Computed values

## VSi2 (space group P6222), one He atom captured by the V monovacancy
RPBE on rescaled r2SCAN geometries results
remark: not checked against measurements
log10 of the vacancy concentration per host atom required to trap 50% of the He at 100 °C: -49.4
log10 of the vacancy concentration per host atom required to trap 50% of the He at 400 °C: -27.3
log10 of the vacancy concentration per host atom required to trap 50% of the He at 800 °C: -17.0